Calculated properties

Formula & Case & Functional & Remark & log10 of the net rate per site in s⁻¹ at 150 °C, for this reaction in the absence of competing ones & log10 of the net rate per site in s⁻¹ at 250 °C, for this reaction in the absence of competing ones & log10 of the net rate per site in s⁻¹ at 350 °C, for this reaction in the absence of competing ones \\
\hline
amorphous SiO2 with 4.1 OH per nm² & reaction [C4H9O3P]H* + Hf(MeCp)2Me(OMe) → [C4H9O3P]Hf(MeCp)2(OMe)* + CH4 (Hf(MeCp)2Me(OMe) = methoxo(methyl)bis(methylcyclopentadienyl)hafnium) at a full inhibitor layer of butylphosphonic acid (bound by BuPO3H2 + OH* → PC4H10O3* + H2O; 3.4 per nm²), 1.45 nm² cell, gas at 10 Pa & transition-state theory on r2SCAN+rVV10 & not checked against measurements; a spectator ligand has slipped on or left its metal; from a constrained structure, not a true saddle; one patch of a glass that a learned potential made; the separated products may be too high; the slab has a lower form; the top may be a constrained point on the way into the layer; with estimated vibrations & -10.9 & -9.6 & -8.6 \\
Ru(0001) (clean surface) & reaction HfCp(NMe2)3 → Hf(C5H5)(NMe2)2* + NMe2* (HfCp(NMe2)3 = (cyclopentadienyl)tris(dimethylamido)hafnium) at a full inhibitor layer of HCOOH (bound by HCOOH → CHO2* + ½ H2; 7.6 per nm²), at a gas pressure of 10 Pa, in a 1.57 nm² simulation cell & transition-state theory on r2SCAN+rVV10 & not checked against measurements; a structure isn't fully relaxed; from a constrained structure, not a true saddle; the final products' energy is unknown; the inhibitors move aside, over an unknown barrier; with estimated vibrations & -54.6 & -45.5 & -39.3 \\
W(110) (clean surface) & reaction [CH2O]* + Mo(NtBu)2(NMe2)2 → NMe2* + [CH2O]Mo(NtBu)2(NMe2)* (Mo(NtBu)2(NMe2)2 = bis(tert-butylimido)bis(dimethylamido)molybdenum) at a full inhibitor layer of trimethoxy(propyl)silane (bound by Si(nPr)(OMe)3 → SiC5H13O2* + CH2O* + ½ H2; 2.0 per nm²), at a gas pressure of 10 Pa, in a 1.48 nm² simulation cell & transition-state theory on optB88-vdW//r2SCAN+rVV10 & not checked against measurements; an unconfirmed saddle; the product can fall back, so it assumes a further step that takes 1 s; with estimated vibrations & -29.3 & -27.5 & -26.2 \\
non-crystalline Al2O3 with 7.2 surface OH groups per square nanometer & reaction O-H* + AlMe3 → O-AlMe2* + CH4 (AlMe3 = trimethylaluminium) at a full inhibitor layer of acetic acid (bound by AcOH + OH* → C2H3O2* + H2O; 5.4 per nm²), less one molecule per cell,, at a gas pressure of 10 Pa, in a 1.11 nm² simulation cell & transition-state theory on rev-vdW-DF2//r2SCAN+rVV10 & not checked against measurements; an unconfirmed saddle; one patch of a glass that a learned potential made; the reference layer relaxed to a lower form; the slab has a lower form; with estimated vibrations & 1.1 & 0.6 & 0.2 \\